First-principles data

compound; space group; system; functional; remark; result
MoSi7C8; P3m1; Ge-on-Si substitution (site 3 of 7), 4.76% Ge doping; GFN1-xTB (tight binding); doubtful: the cells may differ in a second way, such as a distortion that only some of them made, so their differences needn't come from the stated change; density of states within about 0.4 eV of the Fermi energy 0.193 states/eV per atom
PbCd3S4; Cm; N-on-S substitution (next to 3 Cd), substitution level 1/16; r2SCAN meta-GGA; -; "net spin magnetic moment per cell 1 μ_B; highest spin moment of any atom 0.544 μ_B"
Ca2PtAu; P2_1/m; (110) facet, d_slab = 10.2 Å; DFT (PBEsol); -; surface energy 1.10 J/m2
MoAs2; Cmc2_1; neutral As-site vacancy (4-fold site), 36-atom supercell, As-rich conditions; r2SCAN meta-GGA; -; formation energy E_f 2.84 eV
SiO2; I-42d; Bi-on-Si substitution, substitution level 1/16; MS-B86bl; -; "net spin magnetic moment per cell 1 μ_B; highest spin moment of any atom 0.171 μ_B"
Ca2MgAu3Al4; P-4m2; neutral H at an interstitial site, 30 atoms per supercell; DFT (PBEsol); -; density of states within about 0.4 eV of the Fermi energy 0.470 states/eV per atom
Ag8Au2Sn2BiSb3; Fmm2; -; r2SCAN meta-GGA; -; atomic volume 21.0 A^3/atom
Pd4As; P-42_1c; (001) facet, d_slab = 11.3 Å; HSEsol; doubtful: it includes the strain energy of another functional's geometry; surface energy 1.72 J/m2
AsS2; C2; 2D form, 2 monolayers; mTASK; doubtful: the cells may differ in a second way, such as a distortion that only some of them made, so their differences needn't come from the stated change; electron affinity 2.67 eV
Ta4CrW3N4; I4mm; -; r2SCAN meta-GGA; -; B_0 333 GPa
FeSc2Si2; Immm; -; MACE-MPA-0 (machine-learned potential); -; atomic volume 16.0 A^3/atom
PtNi5Ga2; I4/mmm; -; DFT (PBEsol); -; "density of states within about 0.4 eV of the Fermi energy 0.973 states/eV per atom; spin polarisation near the Fermi level -26.81 %; highest spin moment of any atom 0.336 μ_B"